- LaAsO4 (I41/a): r2SCAN, of the electrons alone, at long wavelengths RI 1.931, refractive index anisotropy (Δn) 0.016